According to DFT-r2SCAN, the (001) surface plane of Sc₆Ga₂CO (space group P4/mmm, No. 123) (ScGa termination above Sc₂C) has a work function of 3.32 eV.
At the r²SCAN with HSE06 band edges level, S on the Hg site in HgBeS₂ (space group Pna2₁, No. 33) (at the defect's most favorable μ limit) shows a formation energy with Fermi level in mid gap of 1.86 eV.
According to r²SCAN with HSE06 band edges, an Al substitutional on Hf in HfAs₂O₇ (space group P2₁/c, No. 14) (remark: further charges may be stable) has a transition level above valence band (0/-1) of 1.86 eV and a transition level below conduction band (0/-1) of 4.39 eV.
According to r²SCAN+rVV10, the (001) surface plane of TeO₃ (space group C2/m, No. 12) (3 O termination above 2 Te) has a surface energy of 0.15 J/m2.
According to DFT-r2SCAN, F on O's site next to interstitial O in HfO2 (space group Pca21) (remark: the host may rearrange around F_O–O_i(+1); F_O–O_i(-1) has rearranged away from the named sites) has a transition level above valence band (+1/-1) of 1.06 eV.
According to DFT-r2SCAN, the (100) surface of Ag2ZnF5 (space group Cc) (ending in Ag over F and, on the other side, ending in F over Ag) has a mean surface energy of 0.33 J/m² and a mean tensile surface stress averaged over directions of -0.3 N/m.
At the DFT-HSE06 level, Fe migration by the interstitial mechanism in Al2O3 (corundum, charge +3, unpaired electrons: 1) (remark: 1 of the search's elastic bands or relaxations gave no result, which could hide a lower path; If the spin changes on the way, to 3 unpaired electrons, the barrier in r2SCAN in the smaller cell could be as low as 3.35 eV; If the spin changes on the way, to 5 unpaired electrons, the barrier in r2SCAN could be as low as 2.87 eV; In HSE06 the form with 5 unpaired electrons is 0.38 eV lower, and its own barrier is 2.80 eV; this method missed its lab check) shows a migration barrier (along [0 0 1]) of 3.62 eV.
According to r²SCAN with HSE06 band edges, Mo on the Lu site in Na₂LuMoO₄(PO₄) (space group Ibca, No. 73) has a unpaired electrons (charge +3) of 0.00, a unpaired electrons (charge +2) of 1, a unpaired electrons (charge +1) of 2 and a unpaired electrons (charge 0) of 3.